{"formula": "a-InGaO (In:Ga = 1:2)", "case": "H on metal at an O vacancy holding one H (charge +1)", "xc": "LAK on r2SCAN geometries", "remark": "such values missed their lab check, which had only other elements; a learned potential made the glass; some sites include a lasting rearrangement of the glass", "mean magnitude of the ²H quadrupolar coupling constant C_Q over 6 sites [MHz]": 0.057, "minimum magnitude of the ²H quadrupolar coupling constant C_Q over 6 sites [MHz]": 0.041, "²H quadrupole coupling e²qQ/h (C_Q), largest magnitude among 6 sites [MHz]": 0.071, "²H C_Q magnitude std. dev. (1σ, 6 sites) [MHz]": 0.011}
{"formula": "low-cristobalite SiO₂(101) (single-silanol coverage: 4.9 nm⁻²)", "case": "band of the bend of CH bonded to two C and Ru (mixed with the C-C stretch of CH bonded to two C and Ru; the highest in wavenumber of 5 such; 2 modes per cell) at the reacting site after the step O-H* + RuCp2 → O-Ru(C5H5)* + CpH, cell covering 1.6 square nanometres", "xc": "DFT-PBEsol", "remark": "not checked against measurements; the product may have lower forms; rough, from few k-points", "infrared band strength per cell, summed over the two in-plane axes [km/mol]": 2.9}